First-principles data

We ran HSE06 on r2SCAN+rVV10 geometries on the 180° (100) wall between ferroelectric domains of Pca21 orthorhombic HfO2 (tetragonal distortion pattern preserved, polar layers offset by half a unit cell, strain perpendicular to the polar axis of -3% along a and 0% along b) (remark: not checked against measurements; the cell's two walls differ) and found that its wall energy is 479.7 mJ/m² and its barrier for the whole wall to move one step (with oxygen staying in its cation tetrahedron) is 0.5 mJ/m².
We ran PBEsol on r2SCAN+rVV10 geometries on the 180° domain wall on (100) in tetragonal Pb0.667Sr0.333TiO3 (one random arrangement of 180 sites) (remark: not checked against measurements) and found that its wall energy is 65 mJ/m².
We ran LDA on r2SCAN+rVV10 geometries on the 180° DW on (110) in tetragonal KNbO3 (both lattice directions normal to the polar axis strained by -1%) (remark: not checked against measurements) and found that its wall energy is 20 mJ/m².
When the (101) head-to-tail 90° domain wall in ferroelectric orthorhombic ZrO2 (Pca21) (a twin that exchanges a and c, by the operation (c,b,a)) is calculated with PBEsol (remark: not checked against measurements), the wall energy is 353.7 mJ/m², the barrier for the whole wall to move one step (with oxygen staying in its cation tetrahedron) is 134.6 mJ/m² and the change in polarization across the wall (with oxygen staying in its cation tetrahedron) is 75.6 μC/cm².
We ran LDA on r2SCAN+rVV10 geometries on the (101) head-to-tail 90° domain wall in ferroelectric orthorhombic Zr0.75Hf0.25O2 (Pca21) (a twin that exchanges a and c, by the operation (c,-b,a), cations ordered with one Hf in each 12-atom cell) (remark: not checked against measurements) and found that its wall energy is 581.5 mJ/m² and its barrier for the whole wall to move one step (with oxygen staying in its cation tetrahedron) is 55.0 mJ/m².
We ran r2SCAN on the 180° domain wall on (10-10) in R3c LiNbO3 (the X wall, at -2% biaxial strain across the polar axis) (remark: not checked against measurements) and found that its wall energy is 209.3 mJ/m², its barrier for the whole wall to move one step is 30.3 mJ/m² and its change in polarization across the wall is 175.0 μC/cm².
When a 180° ferroelectric domain wall lying in the (11-20) plane of wurtzite ZnO (armchair 180° wall, a-lattice strained biaxially by -2%, ⊥ P_s) is calculated with HSE06 on r2SCAN+rVV10 geometries (remark: not checked against measurements), the wall energy is 186.6 mJ/m² and the barrier for the whole wall to move one step is 167.0 mJ/m².
When a 180° ferroelectric domain wall lying in the (10-10) plane of wurtzite Al0.704Sc0.296N (zigzag inversion domain boundary (IDB*), single random configuration of 216 sites) is calculated with r2SCAN on r2SCAN+rVV10 geometries (remark: not checked against measurements), the wall energy is 162 mJ/m² and the mean barrier for the wall to move one step, held flat is 375 mJ/m².
When the 180° (010) wall between ferroelectric domains of Pca21 orthorhombic Hf0.750Ce0.250O2 (same tetragonal pattern on both sides, polar layers in registry, one random alloy configuration, 216-site supercell) is calculated with HSE06 on r2SCAN+rVV10 geometries (remark: not checked against measurements; the walls aren't all flat), the wall energy is 84 mJ/m².
When the head-to-tail 90° domain wall on (011) in polar orthorhombic (Pca21) Hf0.75Zr0.25O2 (a twin that exchanges b and c, by the operation (-a,c,b), cations ordered with one Zr in each 12-atom cell) is calculated with PBEsol (remark: not checked against measurements), the wall energy is 580 mJ/m², the barrier for the whole wall to move one step (with oxygen staying in its cation tetrahedron) is 90.2 mJ/m² and the change in polarization across the wall (with oxygen staying in its cation tetrahedron) is 77.1 μC/cm².
We ran r2SCAN+rVV10 on a 180° ferroelectric domain wall lying in the (10-10) plane of wurtzite Al0.500Ga0.500N (zigzag inversion domain boundary (IDB*), single random configuration of 216 sites) (remark: not checked against measurements) and found that its wall energy is 307 mJ/m² and its mean barrier for the wall to move one step, held flat is 554 mJ/m².
We ran r2SCAN+rVV10 on a 180° ferroelectric domain wall lying in the (11-20) plane of wurtzite Al0.833Sc0.083Y0.083N (armchair polarity-inversion boundary, single sample of random alloy occupancy over 240 sites) (remark: not checked against measurements) and found that its wall energy is 251 mJ/m² and its mean barrier for the wall to move one step, held flat is 236 mJ/m².
When the 180° domain wall on (11-20) in wurtzite Al0.667Sc0.167Y0.167N (the armchair inversion boundary, one random arrangement of 240 sites) is calculated with LDA on r2SCAN+rVV10 geometries (remark: not checked against measurements), the wall energy is 189 mJ/m² and the mean barrier for the wall to move one step, held flat is 130 mJ/m².
We ran r2SCAN on a 180° ferroelectric domain wall lying in the (21-30) plane of wurtzite SiC (IDB* wall with one kink per 2.5 unit cells, moving by kink propagation) (remark: not checked against measurements) and found that its wall energy is 522.4 mJ/m², its barrier for the whole wall to move one step is 383.4 mJ/m² and its change in polarization across the wall is 381.9 μC/cm².
When the 180° domain wall on (10-10) in wurtzite ZnSe (the zigzag inversion boundary IDB*, at -3% biaxial strain across the polar axis) is calculated with PBEsol (remark: not checked against measurements), the wall energy is 168.1 mJ/m², the barrier for the whole wall to move one step is 293.9 mJ/m² and the change in polarization across the wall is 125.8 μC/cm².
When a 180° ferroelectric domain wall lying in the (31-40) plane of wurtzite AlP (IDB* wall with one kink per 3.5 unit cells, moving by kink propagation) is calculated with HSE06 on r2SCAN+rVV10 geometries (remark: not checked against measurements), the wall energy is 224.8 mJ/m² and the barrier for the whole wall to move one step is 121.0 mJ/m².